At the DFT-PBEsol level, ordered Mg0.5Hg0.5S (space group P-4m2, #115) (ε_[001] = -2%, uniaxial) shows a computed Eg (direct) of 1.061 eV.
According to DFT-PBEsol, zinc-blende SiGe (space group F-43m) (-1.6% biaxial strain in the (001) plane) has a strain-induced change in total energy of 5.386 meV atom⁻¹ and a half-trace of the in-plane stress tensor (compression negative) of -2.534 GPa.